DFT results

Sc6BSe5 [C2/m]; r2SCAN; 3d-projected electron count per Sc site in the occupied bands: 1.8; occupied Sc 3d band center relative to the Fermi level: -3.10 eV; 2p-projected electron count per B site in the occupied bands: 2.8; occupied B 2p band center relative to the Fermi level: -1.86 eV; 4p-projected electron count per Se site in the occupied bands: 4.8; occupied Se 4p band center relative to the Fermi level: -4.80 eV
Sr2MnTeO6 [No. 87]; r²SCAN+U; 2p-projected electron count per O site in the occupied bands: 5.2; centroid of the occupied O 2p PDOS (E_VBM = 0): -3.64 eV
CaLaFeVO6 [No. 7]; r²SCAN+U; 3d-projected electron count per V site in the occupied bands: 2.9; centroid of the occupied V 3d PDOS (E_VBM = 0): -3.78 eV; 2p-projected electron count per O site in the occupied bands: 5.0; centroid of the occupied O 2p PDOS (E_VBM = 0): -3.60 eV
eta-Cu2In [P63/mmc]; r2SCAN; 3d-projected electron count per Cu site in the occupied bands: 9.8; occupied Cu 3d band center relative to the Fermi level: -3.51 eV; 5s-projected electron count per In site in the occupied bands: 1.3; occupied In 5s band center relative to the Fermi level: -6.53 eV; 5p-projected electron count per In site in the occupied bands: 2.7; occupied In 5p band center relative to the Fermi level: -3.85 eV
CrRh4AuGa2 [No. 123]; r2SCAN; 4s-projected electron count per Ga site in the occupied bands: 1.2; occupied Ga 4s band center relative to the Fermi level: -6.98 eV; 4p-projected electron count per Ga site in the occupied bands: 2.2; occupied Ga 4p band center relative to the Fermi level: -3.83 eV
kappa-phase Hf9W4S; r2SCAN; 5d-projected electron count per Hf site in the occupied bands: 3.0; occupied Hf 5d band center relative to the Fermi level: -1.93 eV; 5d-projected electron count per W site in the occupied bands: 5.0; occupied W 5d band center relative to the Fermi level: -2.37 eV; 3p-projected electron count per S site in the occupied bands: 4.5; occupied S 3p band center relative to the Fermi level: -6.20 eV
Zr5AgSn3 [No. 193]; r2SCAN; 5p-projected electron count per Sn site in the occupied bands: 3.0; occupied Sn 5p band center relative to the Fermi level: -2.61 eV
BaSm2ZnO5 [No. 62]; r2SCAN; 5p-projected electron count per Ba site in the occupied bands: 5.9; centroid of the occupied Ba 5p PDOS (E_VBM = 0): -11.51 eV; 5d-projected electron count per Sm site in the occupied bands: 1.3; centroid of the occupied Sm 5d PDOS (E_VBM = 0): -2.69 eV; 3d-projected electron count per Zn site in the occupied bands: 9.9; centroid of the occupied Zn 3d PDOS (E_VBM = 0): -5.06 eV
LaHfNi4Al2 [No. 187]; r2SCAN; 5d-projected electron count per La site in the occupied bands: 2.3; occupied La 5d band center relative to the Fermi level: -2.26 eV; 4f-projected electron count per La site in the occupied bands: 0.2; occupied La 4f band center relative to the Fermi level: -1.64 eV; 5d-projected electron count per Hf site in the occupied bands: 3.1; occupied Hf 5d band center relative to the Fermi level: -2.89 eV
Cu8Zn2Ga [No. 12]; r2SCAN; 3d-projected electron count per Cu site in the occupied bands: 9.8; occupied Cu 3d band center relative to the Fermi level: -3.27 eV; 3d-projected electron count per Zn site in the occupied bands: 10; occupied Zn 3d band center relative to the Fermi level: -7.76 eV; 4s-projected electron count per Ga site in the occupied bands: 1.4; occupied Ga 4s band center relative to the Fermi level: -7.12 eV
Y2IrAgGa4 [No. 38]; r2SCAN; 4s-projected electron count per Ga site in the occupied bands: 1.1; occupied Ga 4s band center relative to the Fermi level: -6.78 eV; 4p-projected electron count per Ga site in the occupied bands: 2.3; occupied Ga 4p band center relative to the Fermi level: -3.03 eV
CsLiMo3O10 [No. 62]; r2SCAN; 5p-projected electron count per Cs site in the occupied bands: 6.0; centroid of the occupied Cs 5p PDOS (E_VBM = 0): -5.43 eV; 4d-projected electron count per Mo site in the occupied bands: 3.4; centroid of the occupied Mo 4d PDOS (E_VBM = 0): -3.76 eV; 2p-projected electron count per O site in the occupied bands: 4.8; centroid of the occupied O 2p PDOS (E_VBM = 0): -2.10 eV
C14H11Br2Cu2N5 [P-1]; r²SCAN+rVV10; 1s-projected electron count per H site in the occupied bands: 0.6; centroid of the occupied H 1s PDOS (E_VBM = 0): -7.58 eV; 4p-projected electron count per Br site in the occupied bands: 5.6; centroid of the occupied Br 4p PDOS (E_VBM = 0): -3.55 eV
Mg5FeO6 [No. 12]; r²SCAN+U; 3d-projected electron count per Fe site in the occupied bands: 6.2; centroid of the occupied Fe 3d PDOS (E_VBM = 0): -3.41 eV; 2p-projected electron count per O site in the occupied bands: 5.5; centroid of the occupied O 2p PDOS (E_VBM = 0): -3.88 eV
Ca2Ga3Ge [No. 8]; r2SCAN; 4p-projected electron count per Ge site in the occupied bands: 3.2; occupied Ge 4p band center relative to the Fermi level: -3.03 eV
K2Ni2CrSe4 [No. 12]; r2SCAN; 3p-projected electron count per K site in the occupied bands: 6.0; occupied K 3p band center relative to the Fermi level: -14.65 eV; 3d-projected electron count per Ni site in the occupied bands: 8.7; occupied Ni 3d band center relative to the Fermi level: -2.27 eV; 3d-projected electron count per Cr site in the occupied bands: 4.7; occupied Cr 3d band center relative to the Fermi level: -2.39 eV
RbMoH2Cl8 [No. 2]; r²SCAN+U+rVV10; 4p-projected electron count per Rb site in the occupied bands: 6.0; centroid of the occupied Rb 4p PDOS (E_VBM = 0): -9.21 eV; 4d-projected electron count per Mo site in the occupied bands: 4.4; 1s-projected electron count per H site in the occupied bands: 0.4; centroid of the occupied H 1s PDOS (E_VBM = 0): -5.55 eV; 3p-projected electron count per Cl site in the occupied bands: 5.4
La2Au4InGe3 [No. 115]; r2SCAN; 5s-projected electron count per In site in the occupied bands: 1.2; occupied In 5s band center relative to the Fermi level: -5.85 eV; 5p-projected electron count per In site in the occupied bands: 2.2; occupied In 5p band center relative to the Fermi level: -3.56 eV; 4s-projected electron count per Ge site in the occupied bands: 1.5; occupied Ge 4s band center relative to the Fermi level: -8.82 eV
La2Au3Si [No. 69]; r2SCAN; 3p-projected electron count per Si site in the occupied bands: 3.2; occupied Si 3p band center relative to the Fermi level: -2.53 eV
LaTeS [No. 129]; r²SCAN+rVV10; 5d-projected electron count per La site in the occupied bands: 1.8; 4f-projected electron count per La site in the occupied bands: 0.2; occupied La 4f band center relative to the Fermi level: -2.70 eV; 5s-projected electron count per Te site in the occupied bands: 1.8; occupied Te 5s band center relative to the Fermi level: -12.13 eV; 5p-projected electron count per Te site in the occupied bands: 4.1
Hf2ZrSnN [Cmcm]; r2SCAN; 5p-projected electron count per Sn site in the occupied bands: 3.0; occupied Sn 5p band center relative to the Fermi level: -3.30 eV; 2p-projected electron count per N site in the occupied bands: 4.0; occupied N 2p band center relative to the Fermi level: -5.40 eV
Sc2FeC2 [No. 62]; r2SCAN; 3d-projected electron count per Sc site in the occupied bands: 1.8; 3d-projected electron count per Fe site in the occupied bands: 6.7; occupied Fe 3d band center relative to the Fermi level: -2.95 eV; 2p-projected electron count per C site in the occupied bands: 3.4; occupied C 2p band center relative to the Fermi level: -3.29 eV
CaRhBN [No. 129]; r2SCAN; 4d-projected electron count per Rh site in the occupied bands: 8.3; occupied Rh 4d band center relative to the Fermi level: -2.42 eV; 2p-projected electron count per B site in the occupied bands: 2.1; occupied B 2p band center relative to the Fermi level: -4.33 eV; 2p-projected electron count per N site in the occupied bands: 4.4; occupied N 2p band center relative to the Fermi level: -3.11 eV
CsV2Br8 [No. 2]; r²SCAN+U+rVV10; 5p-projected electron count per Cs site in the occupied bands: 6.0; occupied Cs 5p band center relative to the Fermi level: -7.70 eV; 3d-projected electron count per V site in the occupied bands: 3.5; occupied V 3d band center relative to the Fermi level: -2.44 eV; 4p-projected electron count per Br site in the occupied bands: 5.4; occupied Br 4p band center relative to the Fermi level: -2.57 eV
C20H14N2 [No. 4]; r²SCAN+rVV10; 2p-projected electron count per C site in the occupied bands: 2.8; centroid of the occupied C 2p PDOS (E_VBM = 0): -4.91 eV; 1s-projected electron count per H site in the occupied bands: 0.7; centroid of the occupied H 1s PDOS (E_VBM = 0): -5.96 eV; 2p-projected electron count per N site in the occupied bands: 3.6; centroid of the occupied N 2p PDOS (E_VBM = 0): -3.47 eV
PaAsS4 [No. 5]; r²SCAN+rVV10; 6d-projected electron count per Pa site in the occupied bands: 2.7; 5f-projected electron count per Pa site in the occupied bands: 1.6; centroid of the occupied Pa 5f PDOS (E_VBM = 0): -1.39 eV; 4s-projected electron count per As site in the occupied bands: 1.9; centroid of the occupied As 4s PDOS (E_VBM = 0): -9.57 eV; 4p-projected electron count per As site in the occupied bands: 2.5
CuC2O4·3H2O [No. 54]; r²SCAN+U+rVV10; 3d-projected electron count per Cu site in the occupied bands: 9.2; centroid of the occupied Cu 3d PDOS (E_VBM = 0): -3.52 eV; 1s-projected electron count per H site in the occupied bands: 0.4; centroid of the occupied H 1s PDOS (E_VBM = 0): -7.80 eV; 2p-projected electron count per C site in the occupied bands: 1.9; centroid of the occupied C 2p PDOS (E_VBM = 0): -6.91 eV
Cs4Sb2Se5 [Cm]; r²SCAN+rVV10; 5p-projected electron count per Cs site in the occupied bands: 6.0; centroid of the occupied Cs 5p PDOS (E_VBM = 0): -8.07 eV; 5s-projected electron count per Sb site in the occupied bands: 1.7; centroid of the occupied Sb 5s PDOS (E_VBM = 0): -8.51 eV; 5p-projected electron count per Sb site in the occupied bands: 2.7; 4p-projected electron count per Se site in the occupied bands: 4.9
Ti2NbB6 [No. 191]; r2SCAN; 3d-projected electron count per Ti site in the occupied bands: 2.9; occupied Ti 3d band center relative to the Fermi level: -3.51 eV; 4d-projected electron count per Nb site in the occupied bands: 4.1; occupied Nb 4d band center relative to the Fermi level: -4.56 eV; 2p-projected electron count per B site in the occupied bands: 2.5; occupied B 2p band center relative to the Fermi level: -5.74 eV
CeGdZn2As2O2 [P4mm]; r2SCAN; 4p-projected electron count per As site in the occupied bands: 4.4; centroid of the occupied As 4p PDOS (E_VBM = 0): -3.48 eV; 2p-projected electron count per O site in the occupied bands: 4.7; centroid of the occupied O 2p PDOS (E_VBM = 0): -4.95 eV
Ti12Al3Sb [No. 47]; r2SCAN; 3d-projected electron count per Ti site in the occupied bands: 2.9; occupied Ti 3d band center relative to the Fermi level: -1.29 eV; 3p-projected electron count per Al site in the occupied bands: 2.8; occupied Al 3p band center relative to the Fermi level: -2.17 eV; 5s-projected electron count per Sb site in the occupied bands: 1.5; occupied Sb 5s band center relative to the Fermi level: -10.72 eV
PdTe2Se2 [C2/m]; r²SCAN+rVV10; 4p-projected electron count per Se site in the occupied bands: 4.4; occupied Se 4p band center relative to the Fermi level: -3.05 eV